* CaIrF6 in C2/m: r²SCAN+rVV10 occupation n_5d per Ir atom 6.4, Ir 5d-band center vs. VBM (occupied states) -3.34 eV, occupation n_2p per F atom 5.6, F 2p-band center vs. VBM (occupied states) -4.62 eV
* K4CdPd3O8 in C2/m: r²SCAN occupation n_3p per K atom 5.9, K 3p-band center vs. VBM (occupied states) -13.75 eV, occupation n_4d per Cd atom 9.9, Cd 4d-band center vs. VBM (occupied states) -7.66 eV, occupation n_4d per Pd atom 8.1, Pd 4d-band center vs. VBM (occupied states) -3.43 eV
* MgZr6Rh5 in Immm: r²SCAN occupation n_4d per Zr atom 3.0, zirconium 4d band centre (filled states only, Fermi level at zero) -2.55 eV, occupation n_4d per Rh atom 8.3, rhodium 4d band centre (filled states only, Fermi level at zero) -3.09 eV
* CsRbGa2As2O7 in Imm2: r²SCAN occupation n_5p per Cs atom 5.9, Cs 5p-band center vs. VBM (occupied states) -7.02 eV, occupation n_4p per Rb atom 6.0, Rb 4p-band center vs. VBM (occupied states) -9.73 eV, occupation n_4s per Ga atom 0.5, Ga 4s-band center vs. VBM (occupied states) -6.19 eV
* Hf2CuSi in P21/m: r²SCAN occupation n_5d per Hf atom 3.1, hafnium 5d band centre (filled states only, Fermi level at zero) -1.95 eV, occupation n_3d per Cu atom 9.6, copper 3d band centre (filled states only, Fermi level at zero) -3.80 eV, occupation n_3p per Si atom 3.2, silicon 3p band centre (filled states only, Fermi level at zero) -3.10 eV
* La2CoCu in P21/m: r²SCAN occupation n_3d per Cu atom 9.7, copper 3d band centre (filled states only, Fermi level at zero) -3.29 eV
* Gd2RuB6 in Pbam: r²SCAN occupation n_2p per B atom 2.4, boron 2p band centre (filled states only, Fermi level at zero) -4.16 eV
* Na2Mg2FeH8 in Pbam: r²SCAN occupation n_3d per Fe atom 7.3, Fe 3d-band center vs. VBM (occupied states) -0.84 eV, occupation n_1s per H atom 1.5, H 1s-band center vs. VBM (occupied states) -3.68 eV
* Fe3Te2Se in Cmm2: r²SCAN+rVV10 occupation n_4p per Se atom 4.7, Se 4p-band center vs. VBM (occupied states) -4.07 eV
* CaMo2O(PO4)2 in Pnma: r²SCAN+U occupation n_4d per Mo atom 4.0, Mo 4d-band center vs. VBM (occupied states) -2.98 eV, occupation n_3p per P atom 1.0, P 3p-band center vs. VBM (occupied states) -7.14 eV, occupation n_2p per O atom 5.1, O 2p-band center vs. VBM (occupied states) -4.77 eV
* niobyl phosphate (NbO(PO4)) in P4/n: r²SCAN occupation n_4d per Nb atom 2.6, Nb 4d-band center vs. VBM (occupied states) -3.70 eV, occupation n_3p per P atom 1.0, P 3p-band center vs. VBM (occupied states) -5.40 eV, occupation n_2p per O atom 4.9, O 2p-band center vs. VBM (occupied states) -2.74 eV
* Ba3Fe2ZrO9 in P-3m1: r²SCAN+U occupation n_2p per O atom 5.1, oxygen 2p band centre (filled states only, Fermi level at zero) -2.02 eV